crystal & system & method & remark & shortest nonbonded distance from adsorbate Ru to surface Cl [Å] & largest change in Ru-C bond length on adsorption [Å] & largest change in C-C bond length on adsorption [Å] \\
\hline
(benzene)(1,3-cyclohexadiene)ruthenium adsorbed on Si(100)-(2×1), with one Cl on each dimer atom & coverage 0.85 per nm², intact & r²SCAN+rVV10 & the gap nearly closes, so it's sensitive to the cell and method & 3.93 & 0.035 & -0.013 \\